We ran PBEsol on r2SCAN geometries on a single Al impurity atom in amorphous BN with sp² bonding (charge +1, Fermi level at mid-gap, mean over cells' lowest sites) (remark: not checked against measurements; the glass is a bond-switching model; charge or spin leaves the guest in some cells; the glass settled further in some cells) and found that its formation energy in the Al-rich limit (bulk Al reference) is -2.50 eV and its solution energy relative to an isolated Al atom is -6.31 eV.
We ran optB86b-vdW on r2SCAN geometries on titanium-site beryllium in TiAlN₂ (I4₁/amd) (an ordered alloy) (remark: not checked against measurements) and found that its heat of solution of beryllium (references: bulk Be and bulk Ti) is 2.07 eV.
We ran r²SCAN on titanium-site zirconium in Ti₂CN (I4₁/amd) (an ordered alloy) (remark: not checked against measurements) and found that its heat of solution of zirconium (references: bulk Zr and bulk Ti) is 0.60 eV.
We ran r2SCAN+rVV10 on rescaled r2SCAN geometries on the V_Si–S complex in CoSi (P2₁3) (S next to 7 Co and 6 Si, including the vacancy's formation, S taken from S2 gas, removed Si referred to the pure element) (remark: not checked against measurements) and found that its heat of solution without zero-point correction is 1.56 eV and its solution energy E_sol with r²SCAN ZPE is 1.59 eV.
We ran DD-PBE0 on r2SCAN geometries on interstitial Mg in amorphous CaMgSi₂O₆ (charge +2, Fermi level at mid-gap, mean over cells' lowest sites) (remark: not checked against measurements; a learned potential made the glass) and found that its solution energy relative to an isolated Mg atom is -5.07 eV.
When interstitial S in WSi2 (I4/mmm) (most stable site, S next to 6 Si and 2 W, S taken from S2 gas) is calculated with RPBE on rescaled r2SCAN geometries (remark: not checked against measurements), the heat of solution without zero-point correction is 6.17 eV and the solution energy E_sol with r²SCAN ZPE is 6.24 eV.
We ran optB86b-vdW on r2SCAN geometries on Ga on B's site in ZrB2 (P6/mmm) (remark: not checked against measurements; may not be converged with the cell's size) and found that its heat of solution of gallium (references: bulk Ga and bulk B) is 2.90 eV.
We ran r2SCAN+rVV10 on rescaled r2SCAN geometries on the V_Ru–F complex in RuO₂ (P4₂/mnm) (F next to 2 Ru and 2 O, host O displaced off the lattice sites, including the vacancy's formation, F taken from F2 gas, removed Ru referred to the pure element) (remark: not checked against measurements; run without spin, though r2SCAN would give the crystal moments) and found that its heat of solution without zero-point correction is 3.42 eV and its solution energy E_sol with r²SCAN ZPE is 3.45 eV.